Relaxed structures from a DFT study of HF adsorbed on Si-terminated tetragonal WSi2(112) precovered with 12.1 F per nm²

They can include metastable forms and reference structures, such as a clean host or a free molecule. Learned potentials proposed many of the starting structures, and made any amorphous part.

A slab (F16HSi60W24), relaxed in rev-vdW-DF2 with the first 48 atoms held:
101
Lattice="12.8777 0 0 -3.2607 9.6582 0 0 0 25" pbc="T T F"
Si 3.079 3.092 6
Si 9.518 3.092 6
Si -0.154 6.311 6
Si 6.285 6.311 6
Si 3.051 9.531 6
Si 9.49 9.531 6
Si 5.51 2.3 6.67
Si 11.949 2.3 6.67
Si 2.276 5.519 6.67
Si 8.715 5.519 6.67
Si -0.957 8.739 6.67
Si 5.482 8.739 6.67
W 1.479 1.485 7.322
W 7.918 1.485 7.322
W 4.685 4.705 7.322
W 11.124 4.705 7.322
W 1.451 7.924 7.322
W 7.89 7.924 7.322
Si 3.887 0.671 7.973
Si 10.326 0.671 7.973
Si 0.654 3.89 7.973
Si 7.093 3.89 7.973
Si 3.86 7.109 7.973
Si 10.299 7.109 7.973
Si 3.085 3.098 8.643
Si 9.524 3.098 8.643
Si -0.148 6.317 8.643
Si 6.29 6.317 8.643
Si 3.057 9.537 8.643
Si 9.496 9.537 8.643
W 5.493 2.283 9.294
W 11.932 2.283 9.294
W 2.26 5.503 9.294
W 8.699 5.503 9.294
W -0.973 8.722 9.294
W 5.465 8.722 9.294
Si 1.462 1.468 9.946
Si 7.901 1.468 9.946
Si 4.668 4.688 9.946
Si 11.107 4.688 9.946
Si 1.435 7.907 9.946
Si 7.874 7.907 9.946
Si 3.893 0.676 10.616
Si 10.332 0.676 10.616
Si 0.66 3.896 10.616
Si 7.099 3.896 10.616
Si 3.866 7.115 10.616
Si 10.304 7.115 10.616
W 3.064 3.068 11.209
W -0.176 6.289 11.199
W 6.276 6.3 11.216
W 9.47 9.522 11.216
W 9.532 3.106 11.3
W 3.047 9.541 11.307
Si 11.937 2.305 11.905
Si 8.723 5.517 11.895
Si 5.489 2.297 11.999
Si 2.281 5.505 11.988
Si -0.976 8.72 11.962
Si 5.458 8.721 12.018
Si 7.936 1.504 12.549
Si 11.155 4.73 12.648
Si 1.322 7.793 12.741
Si 1.445 1.45 12.755
Si 4.65 4.658 12.761
Si 7.827 7.902 12.762
W 7.178 3.945 13.147
W 3.896 0.707 13.201
W 10.372 0.731 13.156
W 0.678 3.909 13.168
W 10.314 7.138 13.177
W 3.918 7.155 13.262
Si 6.269 6.251 13.742
Si 9.457 9.501 13.746
Si 3.078 3.118 13.752
Si -0.183 6.274 13.814
Si 2.793 9.267 13.87
Si 9.34 2.898 13.991
Si -0.597 2.179 14.515
Si 8.647 5.789 14.508
Si 5.145 1.849 15.033
F 6.11 3.218 15.09
F 2.828 6.005 15.139
F -0.515 9.375 15.062
F 6.152 9.423 15.108
F 6.652 0.86 15.173
Si -1.699 8.177 15.326
F 9.985 3.516 15.384
Si 1.689 4.764 15.359
Si 5.15 8.097 15.381
F -0.588 2.031 16.114
F 8.514 5.752 16.107
F 6.144 7.125 16.215
F 2.566 3.763 16.295
F -2.727 8.98 16.292
F 4.657 1.772 16.535
F 0.751 5.393 16.499
F -0.916 7.364 16.495
F 1.62 8.304 16.554
F 4.258 8.616 16.593
H 0.806 7.87 16.757

A slab (F16HSi60W24), relaxed in rev-vdW-DF2 with the first 48 atoms held:
101
Lattice="12.8777 0 0 -3.2607 9.6582 0 0 0 25" pbc="T T F"
Si 3.079 3.092 6
Si 9.518 3.092 6
Si -0.154 6.311 6
Si 6.285 6.311 6
Si 3.051 9.531 6
Si 9.49 9.531 6
Si 5.51 2.3 6.67
Si 11.949 2.3 6.67
Si 2.276 5.519 6.67
Si 8.715 5.519 6.67
Si -0.957 8.739 6.67
Si 5.482 8.739 6.67
W 1.479 1.485 7.322
W 7.918 1.485 7.322
W 4.685 4.705 7.322
W 11.124 4.705 7.322
W 1.451 7.924 7.322
W 7.89 7.924 7.322
Si 3.887 0.671 7.973
Si 10.326 0.671 7.973
Si 0.654 3.89 7.973
Si 7.093 3.89 7.973
Si 3.86 7.109 7.973
Si 10.299 7.109 7.973
Si 3.085 3.098 8.643
Si 9.524 3.098 8.643
Si -0.148 6.317 8.643
Si 6.29 6.317 8.643
Si 3.057 9.537 8.643
Si 9.496 9.537 8.643
W 5.493 2.283 9.294
W 11.932 2.283 9.294
W 2.26 5.503 9.294
W 8.699 5.503 9.294
W -0.973 8.722 9.294
W 5.465 8.722 9.294
Si 1.462 1.468 9.946
Si 7.901 1.468 9.946
Si 4.668 4.688 9.946
Si 11.107 4.688 9.946
Si 1.435 7.907 9.946
Si 7.874 7.907 9.946
Si 3.893 0.676 10.616
Si 10.332 0.676 10.616
Si 0.66 3.896 10.616
Si 7.099 3.896 10.616
Si 3.866 7.115 10.616
Si 10.304 7.115 10.616
W 3.049 3.087 11.199
W -0.176 6.3 11.203
W 6.288 6.303 11.224
W 3.04 9.502 11.203
W 9.49 9.524 11.249
W 9.515 3.094 11.259
Si 8.724 5.517 11.883
Si 5.504 2.279 11.952
Si 11.939 2.294 12.014
Si 2.279 5.541 11.993
Si -0.954 8.729 12.035
Si 5.481 8.743 11.972
Si 1.519 1.476 12.693
Si 7.877 1.464 12.74
Si 4.65 4.664 12.712
Si 7.875 7.91 12.741
Si 11.111 4.641 12.799
Si 1.437 7.915 12.785
W 7.135 3.922 13.131
W 10.351 0.691 13.162
W 3.975 0.755 13.197
W 0.715 3.966 13.219
W 10.296 7.117 13.202
W 3.957 7.165 13.214
Si 6.278 6.189 13.745
Si 3.09 3.125 13.763
Si -0.229 6.367 13.754
Si 3.073 9.515 13.764
Si 9.453 9.544 13.814
Si 9.463 2.971 13.889
Si 8.857 5.431 14.481
Si 0.034 2.307 15.008
F 6.141 3.066 15.011
F 3.052 6.09 15.052
F 6.192 9.482 15.064
Si 5.004 1.831 15.321
Si 1.656 5.133 15.294
Si 5.186 8.148 15.293
Si -2.141 7.76 15.657
F -0.901 8.79 15.815
F 1.12 1.731 16.044
F 11.628 2.476 15.964
F 0.812 6.31 16.047
F 8.626 5.358 16.069
F 6.242 7.208 16.105
F 5.944 0.999 16.362
F 4.067 2.55 16.402
F 9.514 8.486 16.427
F 8.477 2.102 16.541
F 4.257 8.596 16.51
F 2.112 4.288 16.565
F -1.793 6.539 16.63
H 7.657 1.677 16.734

A slab (F16HSi60W24), relaxed in rev-vdW-DF2 with the first 48 atoms held:
101
Lattice="12.8777 0 0 -3.2607 9.6582 0 0 0 25" pbc="T T F"
Si 3.079 3.092 6
Si 9.518 3.092 6
Si -0.154 6.311 6
Si 6.285 6.311 6
Si 3.051 9.531 6
Si 9.49 9.531 6
Si 5.51 2.3 6.67
Si 11.949 2.3 6.67
Si 2.276 5.519 6.67
Si 8.715 5.519 6.67
Si -0.957 8.739 6.67
Si 5.482 8.739 6.67
W 1.479 1.485 7.322
W 7.918 1.485 7.322
W 4.685 4.705 7.322
W 11.124 4.705 7.322
W 1.451 7.924 7.322
W 7.89 7.924 7.322
Si 3.887 0.671 7.973
Si 10.326 0.671 7.973
Si 0.654 3.89 7.973
Si 7.093 3.89 7.973
Si 3.86 7.109 7.973
Si 10.299 7.109 7.973
Si 3.085 3.098 8.643
Si 9.524 3.098 8.643
Si -0.148 6.317 8.643
Si 6.29 6.317 8.643
Si 3.057 9.537 8.643
Si 9.496 9.537 8.643
W 5.493 2.283 9.294
W 11.932 2.283 9.294
W 2.26 5.503 9.294
W 8.699 5.503 9.294
W -0.973 8.722 9.294
W 5.465 8.722 9.294
Si 1.462 1.468 9.946
Si 7.901 1.468 9.946
Si 4.668 4.688 9.946
Si 11.107 4.688 9.946
Si 1.435 7.907 9.946
Si 7.874 7.907 9.946
Si 3.893 0.676 10.616
Si 10.332 0.676 10.616
Si 0.66 3.896 10.616
Si 7.099 3.896 10.616
Si 3.866 7.115 10.616
Si 10.304 7.115 10.616
W 3.064 3.069 11.21
W -0.175 6.289 11.198
W 6.275 6.302 11.216
W 9.469 9.523 11.215
W 9.533 3.106 11.299
W 3.05 9.541 11.304
Si 11.939 2.304 11.904
Si 8.723 5.517 11.894
Si 5.489 2.297 11.998
Si 2.28 5.505 11.989
Si -0.978 8.722 11.961
Si 5.46 8.721 12.019
Si 7.939 1.504 12.547
Si 11.155 4.732 12.647
Si 1.319 7.789 12.74
Si 1.441 1.446 12.767
Si 4.65 4.656 12.762
Si 7.827 7.904 12.765
W 7.18 3.943 13.145
W 3.895 0.708 13.201
W 10.375 0.733 13.157
W 0.677 3.911 13.17
W 10.312 7.138 13.17
W 3.92 7.156 13.265
Si 6.276 6.249 13.736
Si 3.075 3.121 13.756
Si -0.19 6.277 13.823
Si 9.458 9.494 13.754
Si 2.787 9.268 13.861
Si 9.342 2.899 13.988
Si -0.599 2.181 14.514
Si 8.655 5.784 14.507
Si 5.147 1.853 15.025
F 6.123 3.216 15.086
F -0.494 9.329 15.073
F 6.106 9.428 15.147
F 6.664 0.853 15.17
F 2.808 6.01 15.165
Si -1.693 8.159 15.349
F 9.986 3.519 15.381
Si 1.672 4.76 15.374
Si 5.155 8.068 15.363
F -0.596 2.038 16.113
F 8.513 5.749 16.106
F 6.146 7.13 16.235
F 2.57 3.756 16.291
F 1.678 8.493 16.343
F -2.721 9.034 16.259
F 4.682 1.785 16.537
F 0.733 5.362 16.516
F -1.045 7.257 16.492
F 4.232 8.532 16.625
H 2.52 8.396 16.763

A slab (F16HSi60W24), relaxed in rev-vdW-DF2 with the first 48 atoms held:
101
Lattice="12.8777 0 0 -3.2607 9.6582 0 0 0 25" pbc="T T F"
Si 3.079 3.092 6
Si 9.518 3.092 6
Si -0.154 6.311 6
Si 6.285 6.311 6
Si 3.051 9.531 6
Si 9.49 9.531 6
Si 5.51 2.3 6.67
Si 11.949 2.3 6.67
Si 2.276 5.519 6.67
Si 8.715 5.519 6.67
Si -0.957 8.739 6.67
Si 5.482 8.739 6.67
W 1.479 1.485 7.322
W 7.918 1.485 7.322
W 4.685 4.705 7.322
W 11.124 4.705 7.322
W 1.451 7.924 7.322
W 7.89 7.924 7.322
Si 3.887 0.671 7.973
Si 10.326 0.671 7.973
Si 0.654 3.89 7.973
Si 7.093 3.89 7.973
Si 3.86 7.109 7.973
Si 10.299 7.109 7.973
Si 3.085 3.098 8.643
Si 9.524 3.098 8.643
Si -0.148 6.317 8.643
Si 6.29 6.317 8.643
Si 3.057 9.537 8.643
Si 9.496 9.537 8.643
W 5.493 2.283 9.294
W 11.932 2.283 9.294
W 2.26 5.503 9.294
W 8.699 5.503 9.294
W -0.973 8.722 9.294
W 5.465 8.722 9.294
Si 1.462 1.468 9.946
Si 7.901 1.468 9.946
Si 4.668 4.688 9.946
Si 11.107 4.688 9.946
Si 1.435 7.907 9.946
Si 7.874 7.907 9.946
Si 3.893 0.676 10.616
Si 10.332 0.676 10.616
Si 0.66 3.896 10.616
Si 7.099 3.896 10.616
Si 3.866 7.115 10.616
Si 10.304 7.115 10.616
W 3.057 3.061 11.196
W -0.179 6.309 11.196
W 3.044 9.529 11.235
W 9.471 9.525 11.227
W 9.533 3.1 11.309
W 6.29 6.286 11.271
Si 11.94 2.326 11.889
Si 2.294 5.509 11.942
Si 5.472 2.282 11.98
Si 8.698 5.516 12.026
Si -0.962 8.734 11.977
Si 5.464 8.716 12.066
Si 7.902 1.445 12.609
Si 11.167 4.761 12.601
Si 1.488 1.452 12.745
Si 1.353 7.86 12.739
Si 7.853 7.915 12.726
Si 4.675 4.659 12.758
W 3.85 7.099 13.148
W 3.938 0.722 13.218
W 10.396 0.765 13.202
W 0.705 3.94 13.155
W 7.149 3.87 13.173
W 10.351 7.194 13.211
Si 9.453 9.51 13.748
Si 3.103 3.114 13.752
Si -0.18 6.295 13.783
Si 2.951 9.284 13.807
Si 6.146 6.453 13.878
Si 9.353 2.928 13.959
Si -0.523 2.19 14.412
Si 7.924 5.357 14.966
F 2.896 6.131 15.035
F 6.136 2.941 15.109
F 9.316 6.273 15.111
F -0.248 9.297 15.177
Si 5.083 1.655 15.335
F 10.076 3.681 15.255
Si 1.701 4.939 15.296
Si -1.58 8.302 15.355
Si 9.587 0.238 15.5
F -0.54 2.09 16.13
F 5.849 8.486 16.095
F 6.059 0.652 16.169
F -2.519 9.31 16.239
F 8.667 1.306 16.277
F 0.775 5.735 16.345
F 2.467 3.998 16.352
F 4.155 2.126 16.541
F 7.635 5.099 16.512
F -1.199 7.302 16.536
H 11.611 1.111 16.608
F 10.924 0.349 16.805
